formula  system  theory  remark  stable charge across the gap of Si [e]
near-interface O vacancy in interface model 3 of SiO2 on Si(001)  0.3 Å into the Si from interface 1, at a site bonded to 2 Si  r²SCAN  one site in one model; shallow levels aren't counted  0.00